compound	space group	functional	result
orthorhombic Fe5Ni6Ga	Immm	r2SCAN meta-GGA	states at the Fermi level per eV per atom of its element (Fe 3d) 0.64; states at the Fermi level per eV per atom of its element (Ni 3d) 0.36; states at the Fermi level per eV per atom of its element (Ga 4s) 0.055; states at the Fermi level per eV per atom of its element (Ga 4p) 0.25
MoMnRh2	I4/mmm	r2SCAN meta-GGA	states at the Fermi level per eV per atom of its element (Mo 4d) 0.90; states at the Fermi level per eV per atom of its element (Mn 3d) 0.61; states at the Fermi level per eV per atom of its element (Rh 4d) 0.61
triclinic CsPb2HgBr8	P-1	r2SCAN+rVV10	states at the Fermi level per eV per atom of its element (Pb 6s) 0.001; states at the Fermi level per eV per atom of its element (Pb 6p) 0.003; states at the Fermi level per eV per atom of its element (Hg 5d) 0.001; states at the Fermi level per eV per atom of its element (Br 4p) 0.059
hexagonal YFeNi2	P63/mmc	r2SCAN meta-GGA	states at the Fermi level per eV per atom of its element (Y 4d) 0.62; states at the Fermi level per eV per atom of its element (Fe 3d) 0.47; states at the Fermi level per eV per atom of its element (Ni 3d) 0.35